Computed values

According to r2SCAN+rVV10, triclinic C$_{13}$H$_9$BCl$_3$N (P$\bar{1}$, triclinic) has a stiffness matrix element C$_{24}$ of 1.9 GPa, a stiffness matrix element C$_{25}$ of -1.1 GPa, a stiffness matrix element C$_{26}$ of -1.7 GPa, a stiffness matrix element C$_{34}$ of -1.6 GPa, a stiffness matrix element C$_{35}$ of 2.0 GPa and a stiffness matrix element C$_{36}$ of 1.5 GPa.
According to DFT-r2SCAN, orthorhombic AuCrSnSe$_3$ (Cmcm, orthorhombic) has a stiffness matrix element C$_{11}$ of 87.8 GPa, a stiffness matrix element C$_{12}$ of 30.7 GPa, a stiffness matrix element C$_{13}$ of 33.2 GPa, a stiffness matrix element C$_{22}$ of 52.0 GPa, a stiffness matrix element C$_{23}$ of 53.9 GPa and a stiffness matrix element C$_{33}$ of 159 GPa.
At the DFT-r2SCAN level, orthorhombic YNi$_5$P$_2$ (Immm, orthorhombic) shows a stiffness matrix element C$_{44}$ of 44.3 GPa, a stiffness matrix element C$_{55}$ of 90.4 GPa and a stiffness matrix element C$_{66}$ of 78.9 GPa.
According to DFT-r2SCAN, MgZn2Se3 (Cc) has a stiffness matrix element C$_{44}$ of 22.0 GPa, a stiffness matrix element C$_{55}$ of 21.2 GPa, a stiffness matrix element C$_{66}$ of 27.7 GPa, a stiffness matrix element C$_{15}$ of 9.4 GPa, a stiffness matrix element C$_{25}$ of -9.0 GPa and a stiffness matrix element C$_{35}$ of -0.3 GPa.